DFT results

the gas-phase reaction HfI(OMe)3 → Hf(OMe)3 + I by a collision-limit estimate on ωB97M-V//PBE0-D3(BJ) (remark: not checked against measurements) -> log10 of an upper bound on the high-pressure rate constant in s⁻¹ at 200 °C -21.7, log10 of an upper bound on the high-pressure rate constant in s⁻¹ at 300 °C -14.6, log10 of an upper bound on the high-pressure rate constant in s⁻¹ at 400 °C -9.7
gas-phase reaction LaCl3(CO) → LaCl3 + CO by a collision-limit estimate on PBE0-D3(BJ) (remark: not checked against measurements) -> log10 of an upper bound on the high-pressure rate constant in s⁻¹ at 200 °C 12.0, log10 of an upper bound on the high-pressure rate constant in s⁻¹ at 300 °C 12.9
the gas-phase reaction ScCp2(OEt) → ScCp2 + OEt by a collision-limit estimate on PBE0-D3(BJ) (remark: not checked against measurements) -> log10 of an upper bound on the high-pressure rate constant in s⁻¹ at 200 °C -25.7, log10 of an upper bound on the high-pressure rate constant in s⁻¹ at 300 °C -17.7, log10 of an upper bound on the high-pressure rate constant in s⁻¹ at 400 °C -12.1
the gas-phase reaction Si(GeH3)Cl3 → SiCl3 + GeH3 by a collision-limit estimate on ωB97M-V//PBE0-D3(BJ) (remark: not checked against measurements) -> log10 of an upper bound on the high-pressure rate constant in s⁻¹ at 200 °C -15.4, log10 of an upper bound on the high-pressure rate constant in s⁻¹ at 300 °C -9.5, log10 of an upper bound on the high-pressure rate constant in s⁻¹ at 400 °C -5.4
the gas-phase reaction GaHF2 → GaHF + F by a collision-limit estimate on PBE0-D3(BJ) (remark: not checked against measurements) -> log10 of an upper bound on the high-pressure rate constant in s⁻¹ at 200 °C -39.6, log10 of an upper bound on the high-pressure rate constant in s⁻¹ at 300 °C -29.7, log10 of an upper bound on the high-pressure rate constant in s⁻¹ at 400 °C -22.7
gas-phase reaction Ti(nBu)(NMe2)3 → Ti(NMe2)3 + nBu by a collision-limit estimate on ωB97M-V//PBE0-D3(BJ) (remark: not checked against measurements) -> log10 of an upper bound on the high-pressure rate constant in s⁻¹ at 200 °C -7.0, log10 of an upper bound on the high-pressure rate constant in s⁻¹ at 300 °C -2.2, log10 of an upper bound on the high-pressure rate constant in s⁻¹ at 400 °C 1.1
gas-phase reaction Zr(allyl)(NMe2)3 → Zr(NMe2)3 + allyl by a collision-limit estimate on ωB97M(2)//PBE0-D3(BJ) (remark: not checked against measurements) -> log10 of an upper bound on the high-pressure rate constant in s⁻¹ at 200 °C -11.5, log10 of an upper bound on the high-pressure rate constant in s⁻¹ at 300 °C -6.2, log10 of an upper bound on the high-pressure rate constant in s⁻¹ at 400 °C -2.5
the gas-phase reaction Sb(NMe2) → Sb + NMe2 by a collision-limit estimate on ωB97M(2)//PBE0-D3(BJ) (remark: not checked against measurements; a ground state's spin is unsure) -> log10 of an upper bound on the high-pressure rate constant in s⁻¹ at 200 °C -4.9, log10 of an upper bound on the high-pressure rate constant in s⁻¹ at 300 °C -1.3, log10 of an upper bound on the high-pressure rate constant in s⁻¹ at 400 °C 1.2
gas-phase reaction [AlMe2(NEtMe)]2 → 2 AlMe2(NEtMe) by a collision-limit estimate on ωB97M(2)//PBE0-D3(BJ) (remark: not checked against measurements) -> log10 of an upper bound on the high-pressure rate constant in s⁻¹ at 200 °C -3.3, log10 of an upper bound on the high-pressure rate constant in s⁻¹ at 300 °C 0.9, log10 of an upper bound on the high-pressure rate constant in s⁻¹ at 400 °C 3.8
gas-phase reaction Zn(mmp)2 → Zn(mmp) + mmp, mmp: 1-methoxy-2-methyl-2-propoxo by a collision-limit estimate on r2SCAN-D4//PBE0-D3(BJ) (remark: not checked against measurements) -> log10 of an upper bound on the high-pressure rate constant in s⁻¹ at 200 °C -19.6, log10 of an upper bound on the high-pressure rate constant in s⁻¹ at 300 °C -12.4, log10 of an upper bound on the high-pressure rate constant in s⁻¹ at 400 °C -7.3
gas-phase reaction ZrF(NMe2)3 → Zr(NMe2)3 + F by a collision-limit estimate on r2SCAN-D4//PBE0-D3(BJ) (remark: not checked against measurements) -> log10 of an upper bound on the high-pressure rate constant in s⁻¹ at 200 °C -55.2, log10 of an upper bound on the high-pressure rate constant in s⁻¹ at 300 °C -42.6, log10 of an upper bound on the high-pressure rate constant in s⁻¹ at 400 °C -33.8
gas-phase reaction AlCl2(OAc) → AlCl2 + OAc by a collision-limit estimate on ωB97M(2)//PBE0-D3(BJ) (remark: not checked against measurements) -> log10 of an upper bound on the high-pressure rate constant in s⁻¹ at 200 °C -43.7, log10 of an upper bound on the high-pressure rate constant in s⁻¹ at 300 °C -32.7, log10 of an upper bound on the high-pressure rate constant in s⁻¹ at 400 °C -24.9
gas-phase reaction MoCl4(NCMe)2 → MoCl4(NCMe) + MeCN, NCMe: acetonitrile by a collision-limit estimate on ωB97M-V//PBE0-D3(BJ) (remark: not checked against measurements; at the collision or kT/h limit) -> log10 of an upper bound on the high-pressure rate constant in s⁻¹ at 300 °C 13.1
gas-phase reaction SbH2Me → SbH2 + Me by a collision-limit estimate on PBE0-D3(BJ) (remark: not checked against measurements) -> log10 of an upper bound on the high-pressure rate constant in s⁻¹ at 200 °C -8.3, log10 of an upper bound on the high-pressure rate constant in s⁻¹ at 300 °C -3.8, log10 of an upper bound on the high-pressure rate constant in s⁻¹ at 400 °C -0.7
gas-phase reaction TeMe(NH2) → TeMe + NH2 by a collision-limit estimate on ωB97M-V//PBE0-D3(BJ) (remark: not checked against measurements; spin-orbit coupling is treated only roughly) -> log10 of an upper bound on the high-pressure rate constant in s⁻¹ at 200 °C -6.1, log10 of an upper bound on the high-pressure rate constant in s⁻¹ at 300 °C -2.0, log10 of an upper bound on the high-pressure rate constant in s⁻¹ at 400 °C 0.9
gas-phase reaction Fe(chd)(CO)3 → Fe(chd)(CO)2 + CO, chd: 1,3-cyclohexadiene by a collision-limit estimate on ωB97M(2)//PBE0-D3(BJ) (remark: not checked against measurements; a ground state's spin is unsure) -> log10 of an upper bound on the high-pressure rate constant in s⁻¹ at 200 °C -7.3, log10 of an upper bound on the high-pressure rate constant in s⁻¹ at 300 °C -2.8, log10 of an upper bound on the high-pressure rate constant in s⁻¹ at 400 °C 0.4